At the DFT-PBEsol level, the neutral Ti vacancy (next to 4 Sb and 8 Ti) in tetragonal Ti5In2Sb [I4/mmm] (32 atoms per supercell) shows a D(E) averaged from about 0.4 eV below to about 0.4 eV above E_F of 0.980 states/eV per atom.